Compound	Space group	Case	Functional	Remark	Result
Sn$_4$SSe$_2$Te	R3m	-	r2SCAN+SOC	doubtful: it includes the strain energy of another functional's geometry	formation enthalpy -0.4 eV per atom
CuHg2AlSe4	I-42m	-	N12	-	formation enthalpy -0.3 eV per atom
KNa2TlBrCl3	Pm	-1.5% biaxial strain in the (001) plane	TASK	-	calculated band gap E$_g$ 5.2 eV
Ta2Zr2GeSi	P4mm	-	PET-OMat-S (machine-learned potential)	without LO-TO splitting	top zone-centre optical mode 375 cm⁻¹